compound	method	remark	result
the gas-phase reaction TiCp(NMe2)3 + SiH4 → TiCpH(NMe2)2 + SiH3(NMe2)	transition-state theory on ωB97M(2)//PBE0-D3(BJ)	not checked against measurements; a lower saddle may have been missed	log10 of the rate per molecule in s⁻¹ under 100 Pa of the co-reactant (200 °C) -8.4; log10 of the rate per molecule in s⁻¹ under 100 Pa of the co-reactant (300 °C) -6.8; log10 of the rate per molecule in s⁻¹ under 100 Pa of the co-reactant (400 °C) -5.6
gas-phase reaction BBr3 + H2O → BBr2(OH) + HBr	transition-state theory on CCSD(T)//PBE0-D3(BJ)	not checked against measurements; the barrier from the reactants' complex may be much higher	log10 of the rate per molecule in s⁻¹ under 100 Pa of the co-reactant (200 °C) -1.1; log10 of the rate per molecule in s⁻¹ under 100 Pa of the co-reactant (300 °C) -0.4; log10 of the rate per molecule in s⁻¹ under 100 Pa of the co-reactant (400 °C) 0.1
gas-phase reaction Zn(iPr)2 + NH3 → Zn(iPr)(NH2) + C3H8	transition-state theory on r²SCAN-D4//PBE0-D3(BJ)	not checked against measurements; the barrier from the reactants' complex may be much higher	log10 of the rate per molecule in s⁻¹ under 100 Pa of the co-reactant (200 °C) -8.3; log10 of the rate per molecule in s⁻¹ under 100 Pa of the co-reactant (300 °C) -6.4; log10 of the rate per molecule in s⁻¹ under 100 Pa of the co-reactant (400 °C) -5.0
gas-phase reaction RuF3 + H2 → RuHF2 + HF	transition-state theory on ωB97M(2)//PBE0-D3(BJ)	not checked against measurements; oxidative addition wasn't searched	log10 of the rate per molecule in s⁻¹ under 100 Pa of the co-reactant (200 °C) -1.1; log10 of the rate per molecule in s⁻¹ under 100 Pa of the co-reactant (300 °C) -0.2; log10 of the rate per molecule in s⁻¹ under 100 Pa of the co-reactant (400 °C) 0.4
gas-phase reaction ScEt3 + NH3 → ScEt2(NH2) + C2H6	transition-state theory on ωB97M(2)//PBE0-D3(BJ)	not checked against measurements; the reactants first form a complex; the barrier from the reactants' complex may be much higher	log10 of the rate per molecule in s⁻¹ under 100 Pa of the co-reactant (200 °C) 6.8; log10 of the rate per molecule in s⁻¹ under 100 Pa of the co-reactant (300 °C) 6.0; log10 of the rate per molecule in s⁻¹ under 100 Pa of the co-reactant (400 °C) 5.5
gas-phase reaction AlMeCl2 + HF → AlFCl2 + CH4	transition-state theory on PBE0-D3(BJ)	not checked against measurements; the reactants first form a complex; the barrier from the reactants' complex may be much higher	log10 of the rate per molecule in s⁻¹ under 100 Pa of the co-reactant (200 °C) 5.0; log10 of the rate per molecule in s⁻¹ under 100 Pa of the co-reactant (300 °C) 4.6; log10 of the rate per molecule in s⁻¹ under 100 Pa of the co-reactant (400 °C) 4.4
gas-phase reaction SbEt3 + NH3 → SbEt2(NH2) + C2H6	transition-state theory on ωB97M(2)//PBE0-D3(BJ)	not checked against measurements; the barrier from the reactants' complex may be much higher	log10 of the rate per molecule in s⁻¹ under 100 Pa of the co-reactant (200 °C) -20.4; log10 of the rate per molecule in s⁻¹ under 100 Pa of the co-reactant (300 °C) -16.3; log10 of the rate per molecule in s⁻¹ under 100 Pa of the co-reactant (400 °C) -13.4
the gas-phase reaction Al(iBu)3 + H2O → Al(iBu)2(OH) + isobutane	transition-state theory on ωB97M-V//PBE0-D3(BJ)	not checked against measurements; the reactants first form a complex; the barrier from the reactants' complex may be much higher	log10 of the rate per molecule in s⁻¹ under 100 Pa of the co-reactant (200 °C) 3.5; log10 of the rate per molecule in s⁻¹ under 100 Pa of the co-reactant (300 °C) 3.4; log10 of the rate per molecule in s⁻¹ under 100 Pa of the co-reactant (400 °C) 3.3
gas-phase reaction SiBr4 + NH3 → SiBr3(NH2) + HBr	transition-state theory on ωB97M(2)//PBE0-D3(BJ)	not checked against measurements; the barrier from the reactants' complex may be much higher	log10 of the rate per molecule in s⁻¹ under 100 Pa of the co-reactant (200 °C) -4.0; log10 of the rate per molecule in s⁻¹ under 100 Pa of the co-reactant (300 °C) -2.8; log10 of the rate per molecule in s⁻¹ under 100 Pa of the co-reactant (400 °C) -2.0
the gas-phase reaction Ta(NtBu)(NEtMe)3 + H2O → Ta(NtBu)(NEtMe)2(OH) + HNEtMe	transition-state theory on ωB97M(2)//PBE0-D3(BJ)	not checked against measurements; the reactants first form a complex; the barrier from the reactants' complex may be much higher	log10 of the rate per molecule in s⁻¹ under 100 Pa of the co-reactant (200 °C) 2.3; log10 of the rate per molecule in s⁻¹ under 100 Pa of the co-reactant (300 °C) 2.2; log10 of the rate per molecule in s⁻¹ under 100 Pa of the co-reactant (400 °C) 2.1
gas-phase reaction Ga(OtBu)3 + H2O → Ga(OH)(OtBu)2 + tBuOH	transition-state theory on r²SCAN-D4//PBE0-D3(BJ)	not checked against measurements; the saddle lies below the separated products; the reactants first form a complex; the barrier from the reactants' complex may be much higher; at the collision or kT/h limit	log10 of the rate per molecule in s⁻¹ under 100 Pa of the co-reactant (200 °C) 7.0
gas-phase reaction SiH3(NMe2) + NH3 → SiH2(NH2)(NMe2) + H2	transition-state theory on PBE0-D3(BJ)	not checked against measurements; the barrier from the reactants' complex may be much higher	log10 of the rate per molecule in s⁻¹ under 100 Pa of the co-reactant (200 °C) -12.6; log10 of the rate per molecule in s⁻¹ under 100 Pa of the co-reactant (300 °C) -10.1; log10 of the rate per molecule in s⁻¹ under 100 Pa of the co-reactant (400 °C) -8.2